{"compound": "Cd4BeSe5", "space_group": "I-4", "system": "carriers: electrons", "method": "HSE", "HSE06 electron effective mass along the lightest direction [m0]": 0.14, "effective mass m* of electrons along the axis of largest mass from the HSE06 hybrid functional [m0]": 0.15, "assured m*_DOS,e (HSE06) [m0]": 0.14, "electron complexity factor (HSE06)": 0.9, "assured electron complexity factor (HSE06)": 0.9, "smallest HSE06 direct gap between the first and second conduction bands near the band edge (up to 5 eV) [eV]": 3.03}
{"compound": "ordered W0.75Mo0.25S2", "space_group": "P-6m2, #187", "method": "r²SCAN", "E_form [eV atom⁻¹]": -0.92}
{"compound": "Sr8Zr7RuO24", "space_group": "P-1", "system": "(02-1) surface", "method": "r²SCAN", "surface energy σ [J m⁻²]": 1.26}
{"compound": "ordered Mg0.75Hg0.25Te", "space_group": "I-42m, #121", "method": "r²SCAN+rVV10", "V/N [Å³ per atom]": 33.7}
{"compound": "gamma-nickel orthosilicate", "method": "r²SCAN", "density ρ [g/cm3]": 5.35, "energy above the convex hull of competing phases [meV/atom]": 4, "energy of cohesion [eV atom⁻¹]": 5.58, "measured": "density = 5.348 g/cm³ (γ (spinel), 296 K, X-ray diffraction)"}
{"compound": "ScZrN2", "space_group": "P63/mmc, #194", "method": "r²SCAN", "density ρ [g/cm3]": 5.82, "energy above the convex hull of competing phases [meV/atom]": 67, "energy of cohesion [eV atom⁻¹]": 6.86, "DOS at the Fermi level [per eV per atom]": 0.22}
{"compound": "ordered In0.75Al0.25P", "space_group": "P-43m, #215", "system": "(100) facet", "method": "r²SCAN+rVV10", "surface energy σ [J m⁻²]": 1.15}
{"compound": "aluminum tantalate", "space_group": "Pbcn, #60", "method": "the RPA on formation and cohesion (on r²SCAN's orbitals)", "compound formation energy from RPA total energies [eV atom⁻¹]": -3.19, "RPA atomization energy per atom [eV atom⁻¹]": 6.71}
{"compound": "Ca3GaAs3", "space_group": "Pnma", "system": "(102) surface", "method": "r²SCAN+rVV10", "surface energy σ [J m⁻²]": 0.85}
{"compound": "LaMg8Al4", "space_group": "I4/mmm, #139", "system": "(110) facet", "method": "r²SCAN", "surface energy σ [J m⁻²]": 0.83}
{"compound": "Ag6InSb", "space_group": "Pmm2", "method": "r²SCAN", "r2SCAN Ead(H2O) [eV]": -0.34, "r2SCAN Ead(NH3) [eV]": -0.57, "ΔEad(H2O) − ΔEad(NH3) from DFT with r²SCAN [eV]": 0.226}
{"compound": "V5C2", "space_group": "C2/c, #15", "system": "(30-1) facet", "method": "r²SCAN", "surface energy σ [J m⁻²]": 2.96}
{"compound": "3R-silver indium oxide", "system": "(01-12) facet", "method": "the study of adsorption in HSE06 (starting from r²SCAN's structures)", "remark": "at this coverage", "HSE06 adsorption energy of H [eV]": -0.17}
{"compound": "1T-SiTe2", "space_group": "P-3m1", "method": "r²SCAN+D4", "E_form [eV atom⁻¹]": 0.04}
{"compound": "LuTiO3Br", "space_group": "C2/m, #12", "method": "r²SCAN", "V/N [Å³ per atom]": 15.2}
{"compound": "Ho4Sb3", "space_group": "I-43d, #220", "method": "r²SCAN", "equilibrium crystal shape (ECS) elongation": 1, "flatness of the equilibrium crystal shape": 1, "percentage area of the main crystallographic form in the equilibrium habit [%]": 46, "weighted surface energy γ̄ (Wulff shape) [J m⁻²]": 1.03, "energy of formation of a 5 nm nanocrystal [eV atom⁻¹]": -0.938, "Wulff crystal sphericity": 0.98}
{"compound": "Hf2TlC", "space_group": "P63/mmc, #194", "system": "(10-10) facet", "method": "r²SCAN", "surface energy σ [J m⁻²]": 1.84}
{"compound": "MnFe3O5", "space_group": "Cmcm, #63", "method": "r²SCAN+U", "E_form [eV atom⁻¹]": -1.69}
{"compound": "Ga4SnSb2Se", "space_group": "I-42m, #121", "method": "the study of doping limits (r²SCAN, against HSE06's band edges)", "upper limit of the Fermi level under n-type doping, measured down from the CBM [eV]": 0.32, "p-type doping limit above the VBM [eV]": 0.15}
{"compound": "PtAg6", "space_group": "R-3m, #166", "method": "r²SCAN", "E_form [eV atom⁻¹]": 0.02}
{"compound": "LaAg2Bi2", "space_group": "Cmcm, #63", "system": "(101) facet", "method": "r²SCAN+rVV10", "surface energy σ [J m⁻²]": 0.94}
{"compound": "TiS2", "space_group": "P-3m1", "method": "r²SCAN", "E_form [eV atom⁻¹]": -1.50, "measured": "formation enthalpy = -1.4064 eV/atom (298 K)"}
{"compound": "Mg4NiO4(OH)2", "space_group": "P-3, #147", "method": "r²SCAN+U+rVV10", "density ρ [g/cm3]": 3.75, "energy above the convex hull of competing phases [meV/atom]": 24}
{"compound": "Al2Si2O7", "space_group": "C2/c, #15", "system": "copper interstitial (Cu_i)", "method": "the study of a defect (r²SCAN, against HSE06's band edges)", "formation energy of the defect with the Fermi level at mid-gap, under growth conditions that favour it [eV]": 2.42, "interstitial formation energy at mid-gap (elemental reference) [eV]": 2.42}
{"compound": "LaSiO3F", "space_group": "P-62c", "system": "(10-10) surface", "method": "r²SCAN", "ionisation energy [eV]": 6.22}
{"compound": "Ba4Ti3O10", "space_group": "Fmm2, #42", "method": "DD-r²SCANH with spin-orbit coupling", "theoretical bandgap [eV]": 4.48}
{"compound": "MgZr2", "space_group": "R-3m, #166", "system": "(01-15) facet", "method": "r²SCAN+rVV10", "surface energy σ [J m⁻²]": 1.53}
{"compound": "1T-Gd2CCl2", "method": "r²SCAN+rVV10", "remark": "the magnetic order is undecided", "max. atomic moment [μB]": 6.96, "magnetisation μ0M [T]": 0.00, "min(E_non-FM) − EFM [meV per magnetic atom]": 0.0}
{"compound": "Sr2Ga2O5", "space_group": "Pbca, #61", "method": "HSE", "theoretical minimum direct band gap [eV]": 4.83, "theoretical energy gap including spin-orbit interaction [eV]": 4.83, "density ρ [g/cm3]": 5.05, "energy above the convex hull of competing phases [meV/atom]": 8}
{"compound": "Ba(BF4)F", "space_group": "Pmn21", "system": "compare: mixture", "method": "LDA", "volume V calculated within the local density approximation (LDA) [Å³ per atom]": 12.59, "E_form calculated within the LDA [eV atom⁻¹]": -3.629}
{"compound": "monoclinic germanium phosphide", "space_group": "C2/m, #12", "system": "magnesium interstitial (Mg_i)", "method": "r²SCAN+rVV10, against HSE06's band edges", "donor ionisation energy (EC − ED) [eV]": 0.52, "depth of the defect's deepest level from the nearer band edge [eV]": 0.52}
{"compound": "Cu2CoF9", "space_group": "P-3m1, #164", "method": "r²SCAN", "remark": "the magnetic order is undecided", "max. atomic moment [μB]": 2.86, "magnetisation μ0M [T]": 0.00}